Computed values

| compound | space group | system | theory | remark | calculated band gap [eV] | observed |
|---|---|---|---|---|---|---|
| Fe2AsI | - | sheet, +0.5% uniaxial strain in its plane, at right angles to a shortest lattice vector | HSE06 | - | 0.0 | - |
| BiSb3SeTe5 | Cm | biaxially strained by +1.2% in the (100) plane | HSE06@PBE | doubtful: the step to a band edge, which was taken from another method's bands, may not hold here | 0.0 | - |
| B2CaI8 | P-3m1 | - | HSE06@PBE | - | 2.3 | - |
| ordered Zr0.5Hf0.5O2 | I-4m2 | - | HSE06 | - | 5.7 | - |
| TaPO5 | C2/c | on the lattice of VPO5 | HSE06 | - | 5.6 | - |
| GaAlN2 | P3m1 | +3% uniaxial strain along [0001], other dimensions held | PBEsol | - | 2.5 | - |
| BiSSbTe2 | R3m | - | HSE06@PBE | - | 0.8 | - |
| ordered W0.5Mo0.5S2 | - | two-dimensional (2D) nanosheet, uniaxial strain of -2% parallel to the shortest primitive vector | GFN1-xTB (tight binding) | - | 1.9 | - |
| MoSe9W2 | Cmmm | - | PBE | - | 0.0 | - |
| zinc-blende silicon carbide | - | biaxially strained by -2% in the (111) plane | HSE06@PBE | - | 2.1 | unstrained SiC (β (cubic, 3C), F-43m): band gap = 2.3 eV |
| Se4TaW | P-6m2 | - | rev-vdW-DF2 | - | 0.0 | - |
| BaCaO2 | P-6m2 | - | HSE06@PBE | - | 4.2 | - |
| ordered In0.5Al0.5N | R-3m | - | HSE06 | - | 2.8 | In0.5Al0.5N (alloy, wurtzite, P63mc): optical gap = 2.56 eV (film, sputtered on sapphire, degenerate n-type 10^20-10^21 cm-3, Burstein-Moss shifted) |
| Mg3S2Se | P3m1 | - | r2SCAN0+D4 | - | 4.6 | - |
| cubic perovskite CaSnO3 | Pm-3m | - | HSE06@PBE | - | 3.6 | CaSnO3 (orthorhombic perovskite, Pnma): band gap = 4.4 eV |
| LiPdGa2 | Fm-3m | at 5 GPa | MS2 | - | 0.0 | - |